First-principles data

Calculations on a freestanding (111)-oriented film of R3-phase HfO₂ (5 cation layers thick) (indexed on a 5.1 × 5.1 × 5.1 Å cell, with 1 HF taken up on each face per 44 Å² cell, faces named by its polarization as cut) with one-shot HSE06 on r2SCAN+rVV10 orbitals and geometries (remark: not checked against measurements) yield an energy of the crystal that it was cut from relative to the bulk monoclinic (P21/c) phase of 211.0 meV per cation. With r2SCAN on r2SCAN+rVV10 geometries, we obtain for a slab model of the orthorhombic Pca21 ZrO₂ (011) surface (free-standing, 12 cation layers) (polar axis c, bare) (remark: not checked against measurements) an energy of the crystal that it was cut from relative to the bulk monoclinic (P21/c) phase of 50.0 meV per cation. Calculations on a free-standing (101) film of 8 cation layers cut from polar orthorhombic (Pca21) Hf0.5Zr0.5O2 (polar axis c, Hf and Zr in alternate planes, with 1 × (O replaced by 2 Cl) on each face per 37 Å² cell) with one-shot HSE06 on r2SCAN+rVV10 orbitals and geometries (remark: not checked against measurements) yield an energy of the crystal that it was cut from relative to the bulk monoclinic (P21/c) phase of 66.1 meV per cation.